Sr3P4O13 (P1) by r2SCAN -> net moment 0.00 μB per atom